Computed values

Compound, Space group, Method, Mean distance from Si to its 6 nearest neighbours [Å]
Fe2Co4SiGe3, #25, PBEsol, 2.336